Simulation summary

GaN (P63mc), Sc on Ga's site at the threading screw (c-type) dislocation, Burgers vector [0001], line along [0001], lowest core structure found, one defect per 10.4 Å of line by r2SCAN -> nearest-neighbor distance of Sc at the dislocation core, charge state 0 2.04 Å, Löwdin Q(Sc), core site, charge state 0 1.23 e, distance of the lowest-energy site from the dislocation core centre, charge state 0 2.6 Å, percentage excess in Voronoi volume, in the pristine core, at its preferred site in charge state 0 2.4 %